Simulation summary

With r²SCAN + T-matrix and Boltzmann transport, we obtain for chromium at the carbon position in 3C-silicon carbide [F$\bar{4}$3m, cubic] (charge +1, 3 unpaired electrons, Cr relaxed off the site, like an interstitial beside a vacancy, no free-carrier scattering, 1e20 defects/cm³) (remark: this method missed its lab check on dopants that give free carriers; the defect's scattering is probably a little low; leaves out scattering by the defect's spin or reorientation; may not be converged in the phonon mesh) a κ$_{L}$ (300 K, defect IFC perturbation only) of 211 W m⁻¹ K⁻¹.
Calculations on antimony at the boron position in cubic boron nitride (charge +1, 1 unpaired electron, no free-carrier scattering, 1e20 defects/cm³) with HSE06 (partly with r²SCAN force constants) + T-matrix and Boltzmann transport (remark: the same calculation in r2SCAN missed its lab check on dopants that give free carriers; the defect's scattering is probably a little low; leaves out scattering by the defect's spin or reorientation; from a small supercell, whose images affect the defect strongly) yield a κ$_{L}$ (300 K, defect IFC perturbation only) of 406 W m⁻¹ K⁻¹.
With PBEsol (partly with r²SCAN force constants) + T-matrix and Boltzmann transport, we obtain for a vacancy on N's site in wurtzite AlN [P63mc] (charge +1, no free-carrier scattering, 1e20 defects/cm³) (remark: the same calculation in r2SCAN missed its lab check on dopants that give free carriers; the defect's scattering is probably a little low; a lower structure may have been missed; this charge state may not be the stable one) a lattice thermal conductivity perpendicular to the c axis at 300 K of 172 W m⁻¹ K⁻¹ and a lattice thermal conductivity along the c axis at 300 K of 157 W m⁻¹ K⁻¹.
With HSE06 (partly with r²SCAN force constants) + T-matrix and Boltzmann transport, we obtain for sodium at the aluminum position in α-aluminum oxide (charge -2, no free-carrier scattering, 1e20 defects/cm³, averaged over directions) (remark: the same calculation in r2SCAN missed its lab check on dopants that give free carriers) a LTC at 300 K with the defect modelled solely by its mass difference ΔM of 37.2 W m⁻¹ K⁻¹.
Calculations on Nb on C's site in C [Fd-3m] (charge +1, Nb relaxed off the site, no free-carrier scattering, 1e20 defects/cm³) with r²SCAN + T-matrix and Boltzmann transport (remark: this method missed its lab check on dopants that give free carriers) yield a lattice thermal conductivity at 300 K with a boundary scattering length of 20 nm of 57.0 W m⁻¹ K⁻¹, a lattice thermal conductivity at 300 K with a boundary scattering length of 100 nm of 135 W m⁻¹ K⁻¹ and a lattice thermal conductivity at 300 K with a boundary scattering length of 1000 nm of 229 W m⁻¹ K⁻¹.
Calculations on yttrium at the gallium position in GaAs (gallium(III) arsenide) (neutral, 1e20 defects/cm³) with r²SCAN + T-matrix and Boltzmann transport (remark: this method missed its lab check) yield a LTC at 300 K with the defect modelled solely by its mass difference ΔM of 41.0 W m⁻¹ K⁻¹ and a κ$_{L}$ (300 K, defect IFC perturbation only) of 21.7 W m⁻¹ K⁻¹.
With PBEsol (partly with r²SCAN force constants) + T-matrix and Boltzmann transport, we obtain for a potassium interstitial in Si (silicon) (charge +1, no free-carrier scattering, 1e20 defects/cm³) (remark: the same calculation in r2SCAN missed its lab check on dopants that give free carriers) a κ$_{lat}$ at 300 K with defect-induced IFC changes alone (defect mass set to zero) of 90.9 W m⁻¹ K⁻¹.
Calculations on sulfur at the oxygen position in ZnInGaO$_{4}$ (indium gallium zinc oxide) [R3m, rhombohedral] (ordered model, (1 Ga + 3 Zn)-coordinated O site, neutral, 1e20 defects/cm³, averaged over directions) with HSE06 (partly with r²SCAN force constants) + T-matrix and Boltzmann transport (remark: the same calculation in r2SCAN missed its lab check; the real, disordered material conducts heat much less well) yield a LTC at 300 K with the defect modelled solely by its mass difference ΔM of 25.3 W m⁻¹ K⁻¹ and a κ$_{L}$ (300 K, defect IFC perturbation only) of 22.5 W m⁻¹ K⁻¹.
With HSE06 (partly with r²SCAN force constants) + T-matrix and Boltzmann transport, we obtain for hydrogen at the phosphorus position in InP (indium(III) phosphide) (neutral, H relaxed off the site, like an interstitial beside a vacancy, 1e20 defects/cm³) (remark: the same calculation in r2SCAN missed its lab check) a lattice thermal conductivity at 300 K with a boundary scattering length of 20 nm of 3.27 W m⁻¹ K⁻¹, a lattice thermal conductivity at 300 K with a boundary scattering length of 100 nm of 5.91 W m⁻¹ K⁻¹ and a lattice thermal conductivity at 300 K with a boundary scattering length of 1000 nm of 9.87 W m⁻¹ K⁻¹.
With HSE06 (partly with r²SCAN force constants) + T-matrix and Boltzmann transport, we obtain for Se on O's site in β-Ga2O3 [C2/m] (threefold (two octahedral Ga neighbors) O site, neutral, 1e20 defects/cm³, averaged over directions) (remark: the same calculation in r2SCAN missed its lab check) a lattice thermal conductivity at 300 K with a boundary scattering length of 20 nm of 4.97 W m⁻¹ K⁻¹, a lattice thermal conductivity at 300 K with a boundary scattering length of 100 nm of 7.76 W m⁻¹ K⁻¹ and a lattice thermal conductivity at 300 K with a boundary scattering length of 1000 nm of 11.7 W m⁻¹ K⁻¹.
With r²SCAN + T-matrix and Boltzmann transport, we obtain for magnesium at the gallium position in GaN (gallium(III) nitride) (charge -1, no free-carrier scattering, 1e20 defects/cm³, averaged over directions) (remark: this method missed its lab check on dopants that give free carriers) a LTC at 300 K with the defect modelled solely by its mass difference ΔM of 174 W m⁻¹ K⁻¹.
With r²SCAN + T-matrix and Boltzmann transport, we obtain for Ti on In's site in bixbyite In2O3 [Ia-3] (C2-symmetric In site, charge +1, no free-carrier scattering, 1e20 defects/cm³) (remark: this method missed its lab check on dopants that give free carriers; the defect's scattering is probably a little low) a lattice thermal conductivity at 300 K with a boundary scattering length of 20 nm of 3.59 W m⁻¹ K⁻¹, a lattice thermal conductivity at 300 K with a boundary scattering length of 100 nm of 5.99 W m⁻¹ K⁻¹ and a lattice thermal conductivity at 300 K with a boundary scattering length of 1000 nm of 10.1 W m⁻¹ K⁻¹.
Calculations on carbon at the silicon position in beta-silicon nitride (neutral, 1e20 defects/cm³) with PBEsol (partly with r²SCAN force constants) + T-matrix and Boltzmann transport (remark: the same calculation in r2SCAN missed its lab check; this method makes the pure crystal's conductivity far too high) yield a lattice thermal conductivity perpendicular to the c axis at 300 K of 92.2 W m⁻¹ K⁻¹ and a lattice thermal conductivity along the c axis at 300 K of 195 W m⁻¹ K⁻¹.
With PBEsol (partly with r²SCAN force constants) + T-matrix and Boltzmann transport, we obtain for beryllium at the indium position in InAs (indium(III) arsenide) (charge -1, no free-carrier scattering, 1e20 defects/cm³) (remark: the same calculation in r2SCAN missed its lab check on dopants that give free carriers; the host's gap nearly or wholly closes in this functional) a LTC at 300 K with the defect modelled solely by its mass difference ΔM of 16.2 W m⁻¹ K⁻¹.